CH3Cl on θ-CuAl2(101), Al/Cu termination by optB88-vdW//rev-vdW-DF2 (remark: the same calculation in rev-vdW-DF2 missed its lab check) → adsorbate binding energy (negative = attractive) -0.34 eV, formation energy taking CH4(g), HCl(g) and H2(g) as reference states 0.49 eV
SiH3(NiPr2) on hydroxylated wurtzite-phase ZnO(0001) carrying 5.6 μ-OH groups per nm², adsorbed without dissociation, 0.92/nm² by r2SCAN+rVV10 (remark: not checked against measurements; the slab has an unscreened polarization field; at best metastable, as a reacted form is lower in r2SCAN+rVV10; a bond of the surface opens) → electronic adsorption energy ΔE_ads, exothermic negative -1.49 eV
monoclinic β polymorph of Ga2O3 (C2/m) with Ga-site Mn doping (site fraction 4.17%, dopant density 1.6×10²¹/cm³), r2SCAN cell dimensions of the dopant-free crystal, periodic neutral dopants on 6-coordinate sites with O ligands, local point group m, spin-orbit effects excluded by HSE06 on r2SCAN geometries (remark: not checked against measurements; another form is close in energy, and other methods may prefer it) → ⟨E⟩ − E_VBM of the lowest minority-spin Mn d conduction-band level 5.93 eV, bottom edge of the lowest Mn d level (minority spin) in the CB relative to the VBM 5.79 eV, upper band edge of the lowest minority-channel Mn d state in the conduction band relative to the VBM 6.07 eV, occupation of the lowest minority-spin Mn d level in the conduction band 0.0 %, Mn character of the lowest minority spin Mn d-derived conduction-band level 89 %
aqueous oxidation of the Si-C bond of Si(OH)2F-CH3 (a cluster model of a low-k organosilicate) by HO2⁻, stepwise oxidation mechanism, 3 additional explicit waters, etchant concentration 1 mol/L by r2SCAN-D4/SMD//B3LYP-D4 (remark: this method missed its lab check) → G_rel of the reactant complex (RC) at 25 °C, with the infinitely separated reactants set to zero -21.6 kJ/mol, Gibbs free energy change at 25 °C from the separated reactants to transition state 1 (Si-O bond-forming step) 12.6 kJ/mol, ΔG(INT) vs. separated reactants (adduct, 25 °C) -8.2 kJ/mol, relative Gibbs free energy of transition state 2 vs. separated reactants, C–O bond forming, Si–C and O–O bonds breaking and H transfer, at 25 °C 45.6 kJ/mol, relative free energy of the product complex (PC) at 25 °C, with the sum of the isolated reactants set to zero -342.5 kJ/mol
the reaction Ir(C2H4)2(Cp)* → Ir(C2H4)2* + (Cp)* on Ir(211) precovered with 5.5 H per nm², 1.82 nm² cell by r2SCAN+rVV10//rev-vdW-DF2 (remark: the same calculation in rev-vdW-DF2 missed its lab check on clean surfaces' barriers; the barrier may be far too high, as the path may not begin at the reactant's lowest pose; the clean surface was searched harder than the layer) → ΔE_TS relative to the clean surface (gas-phase reference for both) 3.24 eV
the reaction AlClI3* → AlI3* + Cl* on Al-terminated NiAl(100) by harmonic transition-state theory on RPBE//rev-vdW-DF2 → log10 of the reverse rate constant in s⁻¹ at 300 °C, per site at unit coverages 10.6
Al interstitial inside the layer of free-standing monolayer 2H-WS2 by dielectric-dependent range-separated hybrid r2SCAN (remark: the same atoms are lower as another defect; such values missed their lab check) → (0/-) thermodynamic transition level above the valence band edge 1.90 eV, (0/-) thermodynamic transition level below the conduction band edge 1.03 eV, (0/-1) transition level referenced to vacuum -4.53 eV
bulk GaSb (F-43m) in which 1.56% of the antimony sites are occupied by silicon (impurity density 2.7×10²⁰ cm⁻³), ordered neutral dopants, r2SCAN+rVV10 lattice parameters of the pristine host, spin-orbit coupling neglected by LAK on r2SCAN geometries (remark: the same calculation in HSE06 missed its lab check) → calculated bandgap shift upon doping, measured between the host-like band edges -0.005 eV
gaseous Zr(SiH3)(OMe)3, name: trimethoxo(silyl)zirconium by binary-encounter-Bethe (BEB) theory on G0W0 levels//ωB97X-D3(BJ) (remark: not checked against measurements) → peak total electron-impact ionisation cross-section 24.4 Å², electron energy at the ionization cross section maximum 74 eV
MoP [No. 187], vacancy-assisted Ag migration, on the P sublattice, in a pair with one P vacancy by r2SCAN (remark: not checked against measurements) → solute–vacancy binding enthalpy at 0 K (positive when the pair is bound) 0.05 eV
reaction Ru(Me-amd)2(CO)2* → Ru(Me-amd)2(CO)* + CO* on Ru(10-15) precovered with 1.8 Me-amd per nm², 1.69 nm² cell, Me-amd: N,N'-dimethylacetamidinate by harmonic transition-state theory on RPBE//rev-vdW-DF2 (remark: any barrier to entering the layer is left out; may be too fast, as any rise to the separated fragments isn't counted) → base-10 logarithm of the reaction probability per incident gas molecule at 300 °C, if not blocked by the layer -28.1
Al-doped wurtzite CdS (P6₃mc) with 6.25% of the Cd sites replaced by Al (1.2×10²¹ cm⁻³), ordered neutral dopants, r2SCAN+rVV10 lattice parameters of the pristine host, spin-orbit coupling neglected by TASK on r2SCAN geometries (remark: not checked against measurements) → Fermi level position above the conduction band edge of the undoped host in the rigid-band approximation (RBA) at the same electron count 1.203 eV, rigid-band DOS at E_F of the host at the same n-type carrier concentration 2.4e+21 per eV per cm³
the reaction SiH3N(CH3)2* → SiH2N(CH3)2* + H* on Si-terminated CoSi2(111) precovered with 4.0 (Cp) per nm², 1.49 nm² cell by optB88-vdW//rev-vdW-DF2 (remark: the same calculation in rev-vdW-DF2 missed its lab check on clean surfaces' barriers; an adsorbed state may be short-lived; the layer has a lower arrangement that the search missed; the saddle has no imaginary mode on a rigid slab; the layer rearranges into a higher form than its reference, and a lower one may exist) → transition-state energy relative to the adsorbed reactant 1.31 eV
V2AlC [P63/mmc], MAX-phase structure, in shear on (10-10) along [-12-10], other stresses relaxed by r2SCAN (remark: this method missed its lab check) → ideal shear strength (first maximum of the true stress) 24.6 GPa, normalized ideal shear strength τ_max/G 0.185
SnO2 [P42/mnm], rutile-type structure, in shear on (001) along [010], other stresses relaxed by RPBE (remark: not checked against measurements) → engineering shear strain at peak shear stress 36.8 %
the reaction Mo(CH2CHCHCH2)2* → Mo(CH2CHCHCH2)(CH2CHCHCH)* + H* on Mo(110) by optB88-vdW//rev-vdW-DF2 (remark: the same calculation in rev-vdW-DF2 missed its lab check) → transition-state energy relative to the adsorbed reactant 0.62 eV